{"compound": "TaPtIn", "space_group": "F-43m", "method": "PET-OMat-S (machine-learned potential)", "isotropic shear modulus μ (Hill approximation) [GPa]": 55.82, "modulus of elasticity (Hill average) [GPa]": 149.6, "c11 [GPa]": 219.3, "c12 [GPa]": 124.7, "c44 [GPa]": 62.32, "Poisson's ratio (Hill)": 0.340}
{"compound": "LiBa2NS", "space_group": "P4/mmm, tetragonal", "method": "PET-OMat-S (machine-learned potential)", "isotropic shear modulus μ (Hill approximation) [GPa]": 27.17, "modulus of elasticity (Hill average) [GPa]": 67.68, "c11 [GPa]": 102.3, "c12 [GPa]": 34.91, "c13 [GPa]": 12.41, "c33 [GPa]": 82.29}
{"compound": "Al2NP", "space_group": "Pmn21, orthorhombic", "method": "PET-OMAD-S (machine-learned potential)", "isotropic shear modulus μ (Hill approximation) [GPa]": 54.29, "modulus of elasticity (Hill average) [GPa]": 141.1, "Poisson's ratio (Hill)": 0.299, "empirically estimated Vickers hardness [GPa]": 8.198, "longitudinal sound speed in the polycrystalline material [km s⁻¹]": 8.201, "transverse sound velocity vt of the polycrystalline aggregate [km s⁻¹]": 4.388}
{"compound": "MgZn5S4Se2", "space_group": "P3m1", "method": "MACE-MPA-0 (machine-learned potential)", "isotropic shear modulus μ (Hill approximation) [GPa]": 26.65, "modulus of elasticity (Hill average) [GPa]": 69.76, "c11 [GPa]": 97.82, "c12 [GPa]": 46.52, "c13 [GPa]": 35.41, "c33 [GPa]": 117.7}